r²SCAN+rVV10 predicts that the (11-20) TiZrHf2N4 surface (space group R-3m) (7.9 Å thick film) has a surface energy of 3.2 J/m2.

PET-OMat-S (machine-learned potential) predicts that the (001) surface of Ge3Te4 (space group C2/m) (12.4 Å film) has a surface energy of 0.1 J/m2.